With vdW-DF, we obtain for SrY4Se5 (R-3m) a density of states within about 0.4 eV of the Fermi level of 0.414 states/eV per atom.